| compound | case | functional | remark | result |
|---|---|---|---|---|
| amorphous In-Ga-Zn oxide (In:Ga:Zn = 1:2:1) | O atom (bonded to 1 In, 2 Ga and 1 Zn; 2.83 Å from the defect) at an O vacancy holding two H (charge +2; as one H on metal and a hydroxyl; the missing O was bonded to 1 In, 2 Ga and 1 Zn; nearest metals Ga at 1.7 Å, Ga at 2.2 Å, In at 2.4 Å, Zn at 2.5 Å and Zn at 3.6 Å) | LAK on r2SCAN geometries | such values missed their lab check; a learned potential made the glass | ¹⁷O quadrupolar coupling constant C_Q 1.77 MHz |
| amorphous In-Ga-Zn oxide (In:Ga:Zn = 3:1:2) | O atom (bonded to 2 In and 1 Ga at 1.85 to 2.20 Å), defect-free, quenched sample 1 | HSE06 on r2SCAN geometries | such values missed their lab check; a learned potential made the glass | ¹⁷O quadrupolar coupling constant C_Q 4.54 MHz |
| amorphous phase of In-Ga-Zn-O with 3:2:1 cation stoichiometry | O atom (bonded to 4 In; 2.66 Å from the defect) at an O vacancy holding one H (charge +1; as H on metal; the missing O was bonded to 2 In and 2 Ga; nearest metals Ga at 2.1 Å, In at 2.2 Å, In at 2.2 Å, Ga at 2.4 Å and In at 3.5 Å) | LAK on r2SCAN geometries | such values missed their lab check; a learned potential made the glass | ¹⁷O quadrupolar coupling constant C_Q -1.65 MHz |
| amorphous In-Zn oxide (In:Zn = 1:3) | O atom (bonded to 1 In and 3 Zn; 3.94 Å from the defect) at an O vacancy holding one H (charge +1; as H on metal; the missing O was bonded to 1 In and 3 Zn; nearest metals Zn at 1.9 Å, In at 2.1 Å, Zn at 2.3 Å, Zn at 2.8 Å and Zn at 3.2 Å) | DFT-r2SCAN | such values missed their lab check; a learned potential made the glass | ¹⁷O quadrupolar coupling constant C_Q 2.92 MHz; quadrupolar asymmetry 0.64 |
| a-InGaZnO4 | O atom (bonded to 3 In and 1 Ga; to 2 In and 1 Ga without the defect; 3.15 Å from the defect) at interstitial H (charge -1; as H on metal; nearest metals Zn at 1.8 Å, In at 1.8 Å, In at 2.6 Å, In at 3.2 Å and Ga at 3.3 Å) | LAK on r2SCAN geometries | such values missed their lab check; a learned potential made the glass; usually not the lowest form at this charge; includes a lasting rearrangement of the glass | ¹⁷O quadrupolar coupling constant C_Q 2.43 MHz |
| amorphous phase of In-Ga-Zn-O with 5:1:6 cation stoichiometry | O atom (bonded to 2 In and 2 Zn at 1.98 to 2.47 Å), defect-free, quenched sample 1 | HSE06 on r2SCAN geometries | such values missed their lab check; a learned potential made the glass; the sign means little, as η is near 1 | ¹⁷O quadrupolar coupling constant C_Q 2.45 MHz |
| amorphous phase of In-Ga-Zn-O with 2:1:1 cation stoichiometry | O atom (bonded to 3 In at 2.13 to 2.28 Å), defect-free, quenched sample 7 | HSE06 on r2SCAN geometries | such values missed their lab check; a learned potential made the glass | ¹⁷O quadrupolar coupling constant C_Q 5.02 MHz |
| amorphous phase of In-Ga-Zn-O with 4:2:3 cation stoichiometry | O atom (bonded to 2 In, 1 Ga and 1 Zn; 2.77 Å from the defect) at an O vacancy holding one H (charge -1; as H on metal; the missing O was bonded to 1 In, 1 Ga and 2 Zn; nearest metals Zn at 1.6 Å, In at 2.0 Å, In at 2.2 Å, Zn at 2.3 Å and Ga at 3.0 Å) | LAK on r2SCAN geometries | such values missed their lab check; a learned potential made the glass; it may ionize in a larger cell; metals trap two of the electrons, and in HSE06 such forms are almost never as stable as charge +1 | ¹⁷O quadrupolar coupling constant C_Q 1.74 MHz |
| amorphous In-Ga-Zn oxide (In:Ga:Zn = 1:1:2) | O atom (bonded to 2 In and 2 Zn; 2.90 Å from the defect) at an O vacancy (charge 0; the missing O was bonded to 1 In, 1 Ga and 2 Zn; nearest metals Ga at 1.7 Å, Zn at 1.7 Å, In at 1.8 Å, Zn at 2.3 Å and In at 3.4 Å) | LAK on r2SCAN geometries | such values missed their lab check; a learned potential made the glass | ¹⁷O quadrupolar coupling constant C_Q -2.16 MHz |
| amorphous phase of In-Ga-Zn-O with 1:3:2 cation stoichiometry | O atom (bonded to 2 Ga and 1 Zn; 2.50 Å from the defect) at an O vacancy holding two H (charge 0; as two H on metals; the missing O was bonded to 2 In and 1 Ga; nearest metals In at 1.8 Å, Ga at 1.8 Å, In at 2.3 Å, Ga at 3.1 Å and Ga at 3.2 Å) | DFT-r2SCAN | such values missed their lab check; a learned potential made the glass | ¹⁷O quadrupolar coupling constant C_Q 5.50 MHz; quadrupolar asymmetry 0.67 |
| amorphous oxide of Ga and Zn in the atomic ratio 5:1 | O atom (bonded to 2 Ga and 1 Zn; 3.01 Å from the defect) at an O vacancy (charge +2; the missing O was bonded to 2 Ga and 2 Zn; nearest metals Ga at 2.2 Å, Ga at 2.4 Å, Zn at 2.5 Å, Zn at 2.7 Å and Ga at 3.0 Å) | DFT-r2SCAN | such values missed their lab check; a learned potential made the glass; includes a lasting rearrangement of the glass | ¹⁷O quadrupolar coupling constant C_Q -5.43 MHz; quadrupolar asymmetry 0.75 |
| amorphous oxide of In and Zn in the atomic ratio 1:2 | O atom (bonded to 4 Zn at 1.92 to 2.03 Å), defect-free, quenched sample 2 | DFT-r2SCAN | such values missed their lab check; a learned potential made the glass | ¹⁷O quadrupolar coupling constant C_Q 1.38 MHz; quadrupolar asymmetry 0.28 |